cubic Ba$_2$O$_6$PdTi (space group #225) was studied in DFT (r2SCAN), where its highest zero-field quadrupole resonance frequency of the O nuclei equals 2.52 MHz.